First-principles data

[DFT-r2SCAN] orthorhombic AlVGe in Fdd2: average volume of vanadium atoms by Bader partitioning = 12.5 Å^3, average volume of aluminum atoms by Bader partitioning = 10.6 Å^3, average volume of germanium atoms by Bader partitioning = 20.5 Å^3
[DFT-r2SCAN] rhombohedral Zn9Mg2Ca in R-3m: average volume of calcium atoms by Bader partitioning = 13.7 Å^3, average volume of magnesium atoms by Bader partitioning = 6.9 Å^3, average volume of zinc atoms by Bader partitioning = 18.9 Å^3
[DFT-r2SCAN] monoclinic ordered ZnSiAs1.5P0.5 in C2: average volume of zinc atoms by Bader partitioning = 15.2 Å^3, average volume of silicon atoms by Bader partitioning = 12.2 Å^3, average volume of arsenic atoms by Bader partitioning = 28.1 Å^3, average volume of phosphorus atoms by Bader partitioning = 27.1 Å^3
[DFT-r2SCAN] orthorhombic AgPd4Mn in Pmmm: average volume of manganese atoms by Bader partitioning = 11.2 Å^3, average volume of palladium atoms by Bader partitioning = 16.3 Å^3, average volume of silver atoms by Bader partitioning = 15.3 Å^3
[DFT-r2SCAN] rhombohedral WTa2Ba4O12 in R3m: average volume of barium atoms by Bader partitioning = 21.6 Å^3, average volume of tantalum atoms by Bader partitioning = 9.2 Å^3, average volume of tungsten atoms by Bader partitioning = 8.9 Å^3, average volume of oxygen atoms by Bader partitioning = 13.2 Å^3
[r2SCAN+rVV10] C11H15N5O3 in P-1: average volume of carbon atoms by Bader partitioning = 8.1 Å^3, average volume of hydrogen atoms by Bader partitioning = 5.2 Å^3, average volume of oxygen atoms by Bader partitioning = 16.5 Å^3, average volume of nitrogen atoms by Bader partitioning = 13.8 Å^3
[DFT-r2SCAN] tetragonal Ni14WGe in P4/mmm: average volume of tungsten atoms by Bader partitioning = 13.2 Å^3, average volume of nickel atoms by Bader partitioning = 10.7 Å^3, average volume of germanium atoms by Bader partitioning = 12.3 Å^3
[r2SCAN+rVV10] orthorhombic PtAg3Cl8 in C222: average volume of silver atoms by Bader partitioning = 18.3 Å^3, average volume of platinum atoms by Bader partitioning = 14.2 Å^3, average volume of chlorine atoms by Bader partitioning = 27.0 Å^3
[DFT-r2SCAN] β-NaFeO2-type ZnGeN2: average volume of zinc atoms by Bader partitioning = 10.5 Å^3, average volume of germanium atoms by Bader partitioning = 8.6 Å^3, average volume of nitrogen atoms by Bader partitioning = 13.1 Å^3
[r2SCAN+rVV10] tetragonal Au2AgTe4 in I41/a: average volume of silver atoms by Bader partitioning = 20.2 Å^3, average volume of gold atoms by Bader partitioning = 24.4 Å^3, average volume of tellurium atoms by Bader partitioning = 29.8 Å^3
[DFT-r2SCAN] orthorhombic AlBa4SbO8 in Cmmm: average volume of barium atoms by Bader partitioning = 23.0 Å^3, average volume of aluminum atoms by Bader partitioning = 3.5 Å^3, average volume of antimony atoms by Bader partitioning = 8.8 Å^3, average volume of oxygen atoms by Bader partitioning = 13.8 Å^3
[r2SCAN+rVV10] monoclinic CePbNa2Se4 in P2/m: average volume of sodium atoms by Bader partitioning = 9.9 Å^3, average volume of lead atoms by Bader partitioning = 24.9 Å^3, average volume of cerium atoms by Bader partitioning = 19.8 Å^3, average volume of selenium atoms by Bader partitioning = 37.6 Å^3